| Formula | System | Functional | Remark | Result |
|---|---|---|---|---|
| bare TiN(100) surface | trihydrido(trimethylamine)aluminium adsorbed on a full inhibitor layer of butanethiol (bound by BuSH → C4H9S* + ½ H2; 5.6 per nm²), cell footprint 1.78 nm² | r2SCAN+rVV10 | the reference layer relaxed to a lower form | shortest distance from the molecule's Al to an inhibitor's H 3.03 Å; net Bader charge of the adsorbed molecule 0.02 e |
| bare Mo(110) | triisobutylaluminium adsorbed on a full inhibitor layer of butanethiol (bound by BuSH → C4H9S* + ½ H2; 5.9 per nm²), 1.54 nm² cell | r2SCAN+rVV10 | - | shortest distance from the molecule's Al to an inhibitor's H 2.73 Å; height of the precursor's Al above the undisturbed layer's top heavy atom 2.9 Å; net Bader charge of the adsorbed molecule 0.01 e |
| Cu(111) (clean surface) | triisobutylaluminium adsorbed on a full inhibitor layer of aniline (bound by aniline → C6H6N* + ½ H2; 5.4 per nm²), less one molecule per cell,, cell footprint 1.48 nm² | r2SCAN+rVV10 | - | shortest distance from the molecule's Al to an inhibitor's H 2.66 Å; height of the precursor's Al above the undisturbed layer's top heavy atom 3.3 Å; net Bader charge of the adsorbed molecule -0.01 e |